Calculated properties

Al2AsBi in P3m1 was studied in PET-MAD-S 1.6 (machine-learned potential), where its C44 equals 25.28 GPa, its Poisson's ratio from the Hill-averaged bulk and shear moduli equals 0.270, its longitudinal sound velocity vl (polycrystalline) equals 4.275 km/s, its transverse sound velocity vt of the polycrystalline aggregate equals 2.400 km/s and its Debye temperature derived from elastic moduli equals 263.8 K.